First-principles data

Rb4LiCd3F12 [Im-3m] by r2SCAN -> electronic density of states at the Fermi level N(EF) 0.28 per eV per atom
Ag₄Zn₄Al [No. 139] by r2SCAN -> electric field gradient Vzz at Ag 2.16 ×10²¹ V/m², electric field gradient asymmetry η at the silver nucleus 0.66, electric field gradient Vzz at Zn -0.88 ×10²¹ V/m², electric field gradient asymmetry η at the zinc nucleus 0.80, size of the Zn NMR quadrupolar coupling CQ 2.58 MHz, highest nuclear quadrupole resonance frequency of zinc 0.706 MHz